Calculated properties

* BeZn3Se3Te [Pmm2]: AM05+U calculated band gap Eg 1.51 eV
* Cu2GaAlO4 [P-3m1], at 4 GPa: PET-OMAD-S (machine-learned potential) average volume per atom 10.2 Å3/atom
* Ni2AgCuIn2 [P3m1], -2% biaxial strain in the (11-20) plane: GGA-PBEsol (remark: without LO-TO splitting) top zone-centre optical mode 231 cm⁻¹
* PdAu3Zn4 [P4/mmm]: r²SCAN calculated band gap Eg 0.00 eV